formula & space group & method & first-neighbor distance r(B–O) [Å] & first-neighbor distance r(Tc–O) [Å] & first-neighbor distance r(La–O) [Å] \\
\hline
La3TcO6(BO3) & P63 & r²SCAN & 1.38 & 1.91 & 2.44 \\